DFT results

hydroxylated wurtzite ZnO(0001) (5.6 bridging OH/nm²), surface Zn atom (bonded to 3 O, and to N of the adsorbate; 1.3 Å below the adsorbate-free surface's top heavy atom) beside intact adsorbed HNMe2, adsorbate coverage of 0.92 per nm² by r2SCAN ΔSCF on r2SCAN+rVV10 geometries (remark: the slab has an unscreened polarization field; the slab's own field lowers the top's lines by roughly 0.2 eV against the substrate's; its calibration, in a metal, may not carry over; a bond of the surface opens) => Zn 2p3/2 BE (vs. E_vac of the adsorbate-free surface, one-point calibration to experiment) 1024.28 eV